polar orthorhombic (Pca21) ZrO2 with Ba on 6.25% of the cation sites and compensating vacancies on 3.12% of the O sites, (001) film at +2% biaxial strain, one quasi-random Zr30Ba2O62 cell, uniform polarization reversal with oxygen crossing the cation planes, through Pbcm | r²SCAN (remark: not checked against measurements) | polarization switching barrier: 137.4 meV per formula unit | relative energy of the reversed state (initial state = 0, dopants not redistributed): 0.1 meV per formula unit | switched charge density along c divided by two (P_s): 68.1 μC/cm²
polar orthorhombic (Pca21) ZrO2 with In on 6.25% of the cation sites and compensating vacancies on 1.56% of the O sites, (111) film at 0% biaxial strain, one quasi-random Zr30In2O63 cell, lowest unconstrained path found for polarization reversal in 32 formula units | r²SCAN (remark: not checked against measurements) | polarization switching barrier: 28.9 meV per formula unit
polar orthorhombic (Pca21) Hf0.5Zr0.5O2 with uncompensated vacancies on 1.56% of the O sites, (111) film at -2% biaxial strain, one quasi-random Hf16Zr16O63 cell, lowest unconstrained path found for polarization reversal in 32 formula units | r2SCAN+rVV10 (remark: not checked against measurements; a path that begins at a vacancy wasn't tried) | polarization switching barrier: 27.3 meV per formula unit
wurtzite GaN with Mg on 8.33% of the cation sites and Ti on 8.33% of the cation sites, (0001) film at +2% biaxial strain, one quasi-random Ga40Mg4Ti4N48 cell, uniform polarization reversal through the layered hexagonal structure | r²SCAN (remark: not checked against measurements) | polarization switching barrier: 359.7 meV per formula unit | relative energy of the reversed state (initial state = 0, dopants not redistributed): 3.0 meV per formula unit | switched charge density along c divided by two (P_s): 122.8 μC/cm²
wurtzite-structure AlN with 8.33% of its cation sites occupied by Y, (0001) film, -1% biaxial strain, one Al44Y4N48 SQS, lowest-barrier unconstrained switching path found, 48 f.u. | HSE06 on r2SCAN+rVV10 geometries (remark: not checked against measurements) | polarization switching barrier: 70.4 meV per formula unit
polar orthorhombic (Pca21) Hf0.5Zr0.5O2 with Ba on 6.25% of the cation sites and compensating vacancies on 3.12% of the O sites, (111) film at +2% biaxial strain, one quasi-random Hf15Zr15Ba2O62 cell, lowest unconstrained path found for polarization reversal in 32 formula units | r2SCAN+rVV10 (remark: not checked against measurements; the polar phase is strongly distorted; may be too low) | polarization switching barrier: 40.3 meV per formula unit
Pca2₁ ZrO2 with 6.25% Al on cation sites and 3.12% Cl on anion sites, stress-free, single Zr30Al2O62Cl2 special quasirandom structure, collective polarization reversal through the Pbcm intermediate with oxygen crossing the cation planes | r²SCAN (remark: not checked against measurements) | polarization switching barrier: 136.7 meV per formula unit | relative energy of the reversed state (initial state = 0, dopants not redistributed): 0.3 meV per formula unit | switched charge density along c divided by two (P_s): 76.2 μC/cm²
GaN (wurtzite), Li content 8.33% and Ta content 8.33% of cation sites, zero stress, single Ga40Li4Ta4N48 SQS, lowest-energy unconstrained switching path found, 48 f.u. reversed | HSE06 on r2SCAN+rVV10 geometries (remark: not checked against measurements) | polarization switching barrier: 75.3 meV per formula unit